Simulation summary

According to r²SCAN, calcite-type GaBO3 has an electronic permittivity by r2SCAN of 3.46.
According to r²SCAN, WNiOs (space group Ama2, #40) has a volume of 13.5 Å³ per atom.
At the HSE06 level, CdPo (space group F-43m, #216) shows a calculated least direct gap of 0.18 eV.
At the r2SCAN+rVV10 level, BiInGe3Te5 (space group R3m, #160) shows a volume of 29.1 Å³ per atom.